According to r2SCAN+rVV10, the etch step (*O)SiF3 + HF(g) → *OH + SiF4(g) (HF breaking the last Si-O back bond; once the site has reacted with 2 HF) on α-cristobalite SiO₂(101) with 4.9 NH₂ per nm² (A_cell = 1.63 nm²) (remark: the surface is metastable, as it has a lower form) has a theoretical initial thin-slab band gap including surface states of 5.47 eV, a theoretical band gap of the thin slab at the transition state, including surface states of 5.44 eV and a theoretical electronic band gap of the thin slab model at the end of the step, including surface states, with any evolved gas removed of 5.47 eV.

At the HSE06-D3(BJ)//r2SCAN+rVV10 level, the reaction N-ZrCl(NH2)2* + NH3 → N-Zr(NH2)3* + HCl (co-reactant's ligand exchange; following N-H* + ZrCl4 → N-ZrCl3* + HCl and then N-ZrCl3* + NH3 → N-ZrCl2(NH2)* + HCl and then N-ZrCl2(NH2)* + NH3 → N-ZrCl(NH2)2* + HCl; the grafted Zr is bonded to one N and three NH2 of the surface) on NH₂/NH-terminated β-Si₃N₄(0001) (6.0 and 6.0 nm⁻², respectively) (A_cell = 1.50 nm²) shows a theoretical band gap of the thin slab before the reaction step (surface states included) of 4.57 eV, a top of the slab's occupied states referenced to vacuum before the step of -5.84 eV, a slab LUMO energy relative to vacuum before the reaction step of -1.27 eV, a theoretical gap between the highest occupied and lowest unoccupied levels of the reacted thin slab (surface states included, any gaseous product removed) of 4.15 eV, a top of the slab's occupied states referenced to vacuum after the step once any gaseous product has left of -5.11 eV and a lowest unoccupied eigenvalue of the final-state slab (E_vac = 0, any gas-phase product removed) of -0.96 eV.